Computed values

MS-PBEl predicts that trigonal Ta₃Nb₂CrC₆ (P3m1) has a DOS near EF (about ±0.4 eV) of 0.307 states/eV per atom, a spin polarisation near the Fermi level of -1.50 % and a largest local spin magnetic moment μ_spin of 2.229 μ_B. r²SCAN+SOC predicts that rhombohedral BaLa₂Ir (R3̄m) (-0.5% (0001) biaxial strain) has a DOS near EF (about ±0.2 eV) of 0.900 states/eV per atom, a ΔE vs. the undeformed cell of 0.408 meV/atom and an average in-plane stress (σxx + σyy)/2 (tensile > 0) of -0.304 GPa.